First-principles data

PBEsol on r2SCAN geometries gives Mo on Nb's site in NbN [P-6m2] (remark: not checked against measurements) a Mo impurity formation energy, referenced to bulk Mo and bulk Nb of 1.24 eV.
RPBE on r2SCAN geometries predicts that a magnesium substitutional on tungsten in WSi₂ [I4/mmm, tetragonal] (Δμ_i ≤ 0 and vacancy E_f ≥ 0 as the only bounds on the rich limits, no limits from other compounds) (remark: not checked against measurements; may not be converged with the cell's size) has a dissolution energy of Mg from bulk Mg (W-rich) of 2.81 eV and a dissolution energy of Mg from bulk Mg (Si-rich) of 1.90 eV.
PBEsol on r2SCAN geometries predicts that an added Be atom in a-Si₃N₄ (defect charge +1, E_F at mid-gap, mean over cells (lowest-energy site in each)) (remark: not checked against measurements; a learned potential made the glass; the guest binds to a flaw of the glass in some cells; charge or spin leaves the guest in some cells) has an E_sol vs. bulk Be of -0.28 eV and a solution energy relative to a free Be atom of -4.26 eV.
PBEsol on r2SCAN geometries gives an extra Al atom in amorphous SiOₓ with x = 1.5 (charge +1, Fermi level at mid-gap, mean over cells' lowest sites) (remark: not checked against measurements; the glass is a bond-switching model) an E_sol vs. bulk Al of 1.70 eV and a solution energy relative to a free Al atom of -2.11 eV.
PBEsol on r2SCAN geometries gives an added Ir atom in a-MoN (relaxed from the largest voids, site-averaged) (remark: not checked against measurements; a learned potential made the glass) an E_sol vs. bulk Ir of 0.94 eV.
r2SCAN predicts that an oxygen interstitial defect in TiAlN₂ [I4₁/amd, tetragonal] (most stable site, O takes a site of N and pushes that atom out, O next to 2 Al and 3 Ti and 1 N, host N displaced off the lattice sites, O taken from H2O with release of H2) (remark: not checked against measurements) has a dissolution energy neglecting zero-point vibrations of 3.02 eV and a ZPE-corrected solution energy of 2.80 eV.
r2SCAN on rescaled RPBE geometries predicts that vacancy-trapped carbon in Fe [Im-3m, cubic] (ferromagnetic state, 5-fold Fe-coordinated C, including the cost of creating the vacancy, CH₄ as C source and H₂ as by-product) (remark: not checked against measurements; this functional tends to overestimate metals' moments) has a dissolution energy neglecting zero-point vibrations of 3.64 eV and an E_sol incl. RPBE ZPE of 3.06 eV.
rev-vdW-DF2 on r2SCAN+rVV10 geometries gives one CH4 molecule in Si₃₆N₂₂C₂₈H₅₄ model of a-SiCN:H at 39 at% H (at the minimum-energy site of one simulation cell, centre 2.66 Å from the closest atom of the guest-free glass, closest contact H···H = 2.36 Å) (remark: not checked against measurements; the glass is a bond-switching model) a solution energy (relative to the free gas, negative if bound) of -0.28 eV.
r2SCAN predicts that a cobalt interstitial defect in MoC [P-6m2, hexagonal] (remark: not checked against measurements) has an impurity formation energy of Co with μ_Co = E_bulk(Co) of 5.32 eV.
rev-vdW-DF2 on r2SCAN+rVV10 geometries predicts that one Kr atom in phosphorus-doped oxide (PSG) with 1 P per 8 Si (Si₃₂P₄O₇₄ cell) (most stable site in a single supercell, center 2.78 Å from the nearest unperturbed host atom, shortest guest–host distance d(Kr–O) = 2.93 Å) (remark: not checked against measurements; the glass is a bond-switching model) has a solution energy (relative to the free gas, negative if bound) of 0.12 eV.
PBEsol on rescaled r2SCAN geometries predicts that phosphorus trapped by the iridium vacancy in IrAl [Pm-3m, cubic] (P coordinated by 8 Al and 6 Ir, vacancy formation energy included, P from PH₃ releasing H₂, removed Ir referenced to elemental Ir) (remark: not checked against measurements; the real crystal is probably full of vacancies, unlike this ideal one) has a dissolution energy neglecting zero-point vibrations of 2.96 eV and an E_sol incl. r2SCAN ZPE of 2.76 eV.
rev-vdW-DF2 on r2SCAN+rVV10 geometries gives one N2 molecule in amorphous HfO₂ network (most stable site in a single supercell, center 1.96 Å from the nearest unperturbed host atom, shortest guest–host distance d(N–O) = 2.23 Å) (remark: not checked against measurements; a learned potential made the glass; for the intact gas, which may also react with the glass) a solution energy (relative to the free gas, negative if bound) of 1.77 eV.
RPBE on r2SCAN geometries gives a gallium substitutional on aluminum in NiAl [Pm-3m, cubic] (Δμ_i ≤ 0 and vacancy E_f ≥ 0 as the only bounds on the rich limits, no limits from other compounds) (remark: not checked against measurements) a dissolution energy of Ga from bulk Ga (Ni-rich) of -0.67 eV and a dissolution energy of Ga from bulk Ga (Al-rich) of 0.37 eV.
r2SCAN+rVV10 on r2SCAN geometries gives an added Sb atom in a-Si₂N₂O (for q = 0, averaged over cells with only the lowest-energy site of each counted) (remark: not checked against measurements; a learned potential made the glass; the guest binds to a flaw of the glass in some cells; the glass settled further in some cells) an E_sol vs. bulk Sb of 2.34 eV and a solution energy relative to a free Sb atom of -0.45 eV.
r2SCAN gives an added Sn atom in a-Ta₅₀Si₂₀N₃₀ (relaxed from the largest voids, site-averaged) (remark: not checked against measurements; a learned potential made the glass) an E_sol vs. bulk Sn of 1.72 eV.
rev-vdW-DF2 on r2SCAN+rVV10 geometries predicts that one CO molecule in amorphous Si₄O₅N₂ network (most stable site in a single supercell, center 2.68 Å from the nearest unperturbed host atom, shortest guest–host distance d(C–O) = 2.64 Å) (remark: not checked against measurements; a learned potential made the glass; for the intact gas, which may also react with the glass) has a solution energy (relative to the free gas, negative if bound) of -0.07 eV.
PBEsol on rescaled r2SCAN geometries gives sulfur trapped by the copper vacancy in CuAl₂ [I4/mcm, tetragonal] (5 Al and 1 Cu around S, a single Al shifted from its regular site to one normally occupied by Cu, counting the energy to form the vacancy, S₂ gas as the S source, removed Cu placed in a pure Cu reservoir) (remark: not checked against measurements) a dissolution energy neglecting zero-point vibrations of 0.22 eV and an E_sol incl. r2SCAN ZPE of 0.25 eV.
PBEsol on r2SCAN geometries predicts that Ru on Ti's site in TiN [Fm-3m] (remark: not checked against measurements) has a Ru impurity formation energy, referenced to bulk Ru and bulk Ti of 5.05 eV.
r2SCAN on r2SCAN+rVV10 geometries predicts that one Kr atom in amorphous Si₃N₄ network (most stable site in a single supercell, center 2.64 Å from the nearest unperturbed host atom, shortest guest–host distance d(Kr–N) = 2.82 Å) (remark: not checked against measurements; a learned potential made the glass) has a solution energy (relative to the free gas, negative if bound) of 2.08 eV.
PBEsol on r2SCAN geometries gives an interstitial Mo atom in organosilicate glass (SiCOH) with one methyl per three Si atoms (defect charge +1, E_F at mid-gap, mean over cells (lowest-energy site in each)) (remark: not checked against measurements; the glass is a bond-switching model) an E_sol vs. bulk Mo of 5.71 eV and a solution energy relative to a free Mo atom of -1.40 eV.
PBEsol on r2SCAN geometries gives a platinum interstitial defect in CoSi₂ [Fm-3m, cubic] (remark: not checked against measurements; it pushes an atom of Co off its site) an impurity formation energy of Pt with μ_Pt = E_bulk(Pt) of -0.57 eV.
HSE06 on r2SCAN geometries predicts that gallium interstitial in amorphous SiBCN with 8% hydrogen (defect charge +3, E_F at mid-gap, mean over cells (lowest-energy site in each)) (remark: not checked against measurements; the glass is a bond-switching model; the guest binds to a flaw of the glass in some cells; the glass settled further in some cells) has a solution energy relative to a free Ga atom of -0.55 eV.
rev-vdW-DF2 on r2SCAN+rVV10 geometries predicts that one H2O molecule in Si₅₂N₅₆H₁₆ model of Si-rich a-SiN:H with 13% hydrogen content (at the minimum-energy site of one simulation cell, centre 2.13 Å from the closest atom of the guest-free glass, closest contact H···H = 1.71 Å) (remark: not checked against measurements; the glass is a bond-switching model; for the intact gas, which may also react with the glass) has a solution energy (relative to the free gas, negative if bound) of -0.68 eV.
r2SCAN+rVV10 on rescaled r2SCAN geometries gives chlorine trapped by the aluminum vacancy in OsAl [Pm-3m, cubic] (Cl with 4 Al and 3 Os neighbors, one Os leaving its site to form the antisite Os_Al, incl. vacancy formation, μ_Cl from HCl consumed and H₂ released, μ_Al from pure Al) (remark: not checked against measurements) a dissolution energy neglecting zero-point vibrations of 5.44 eV and an E_sol incl. r2SCAN ZPE of 5.43 eV.
r2SCAN+rVV10 gives one He atom in amorphous Ga₂O₃ network (most stable site in a single supercell, center 2.72 Å from the nearest unperturbed host atom, shortest guest–host distance d(He–O) = 2.76 Å) (remark: not checked against measurements; a learned potential made the glass) a solution energy (relative to the free gas, negative if bound) of 0.00 eV and an E_sol(with ZPE) − E_sol(without ZPE) of 0.03 eV.
PBEsol on r2SCAN geometries gives a ruthenium substitutional on nitrogen in TaN [P-6m2, hexagonal] (remark: not checked against measurements; may not be converged with the cell's size) a dissolution energy of Ru with bulk Ru and N₂ as reference states of 11.08 eV.
PBEsol on r2SCAN geometries gives amorphous SiOₓ (x = 1.5) containing one interstitial Ca atom (for q = 0, averaged over cells with only the lowest-energy site of each counted) (remark: not checked against measurements; the glass is a bond-switching model; charge or spin leaves the guest in some cells; the glass settled further in some cells) an E_sol vs. bulk Ca of -0.35 eV and a solution energy relative to a free Ca atom of -2.46 eV.
r2SCAN+rVV10 on rescaled r2SCAN geometries gives H trapped at a vacancy of Si in VSi2 [P6222] (H next to 2 V and 1 Si, including the vacancy's formation, H taken from H2 gas, removed Si referred to the pure element) (remark: not checked against measurements) a dissolution energy neglecting zero-point vibrations of 2.21 eV and an E_sol incl. r2SCAN ZPE of 2.24 eV.
HSE06 on r2SCAN geometries gives an added Tl atom in a-Si₃N₄ (defect charge +2, E_F at mid-gap, mean over cells (lowest-energy site in each)) (remark: not checked against measurements; a learned potential made the glass; charge or spin leaves the guest in some cells; the guest binds to a flaw of the glass in some cells; the glass settled further in some cells) a solution energy relative to a free Tl atom of 1.44 eV.
r2SCAN+rVV10 on r2SCAN geometries predicts that Ni interstitial in carbon-doped oxide (SiCOH) with CH3:Si = 2:3 (defect charge -1, E_F at mid-gap, mean over cells (lowest-energy site in each)) (remark: not checked against measurements; the glass is a bond-switching model) has an E_sol vs. bulk Ni of 4.99 eV and a solution energy relative to a free Ni atom of 0.14 eV.
r2SCAN predicts that a tungsten substitutional on aluminum in TiAl₃ [I4/mmm, tetragonal] (energetically preferred inequivalent site, rich-limit μ set by the bulk elements or by vacancies forming spontaneously, secondary compounds excluded) (remark: not checked against measurements) has a dissolution energy of W from bulk W (Ti-rich) of 0.67 eV and a dissolution energy of W from bulk W (Al-rich) of 1.25 eV.
r2SCAN gives a lithium substitutional on hafnium in HfN [Fm-3m, cubic] (Δμ_i ≤ 0 and vacancy E_f ≥ 0 as the only bounds on the rich limits, no limits from other compounds) (remark: not checked against measurements) a dissolution energy of Li from bulk Li (Hf-rich) of -0.38 eV and a dissolution energy of Li from bulk Li (N-rich) of -1.26 eV.